DFT results

With r2SCAN, we obtain for RhYB4 [Pbam] a formation energy of -0.7 eV/atom.
Calculations on IrFe4Hf [F-43m] with r2SCAN yield a formation energy of -0.3 eV/atom.
With r2SCAN+rVV10, we obtain for Np3PaRb4S8 [R-3m] a formation energy of -1.9 eV/atom.
Calculations on NbTi2B6 [P6/mmm] with r2SCAN yield a formation energy of -1.0 eV/atom.
Calculations on NaTa2Si2O12P [Cc] with r2SCAN yield a formation energy of -2.9 eV/atom.
With r2SCAN, we obtain for TaMnFeAl [F-43m] a formation energy of -0.2 eV/atom.
Calculations on C20H28Cl2CoN8O12 [P-1] with r2SCAN+rVV10 yield a formation energy of -0.2 eV/atom.
Calculations on HfF4·3H2O [P21/c] with r2SCAN+rVV10 yield a formation energy of -2.2 eV/atom.
With r2SCAN, we obtain for Sc6PS2 [C2/m] a formation energy of -1.3 eV/atom.
Calculations on Al2Ga2Fe2Ba3O12 [P21] with r2SCAN+U yield a formation energy of -2.7 eV/atom.
With r2SCAN, we obtain for Au2HfGa [I4/mmm] a formation energy of -0.4 eV/atom.
Calculations on CaLa12In3 [P4/mmm] with r2SCAN yield a formation energy of -0.3 eV/atom.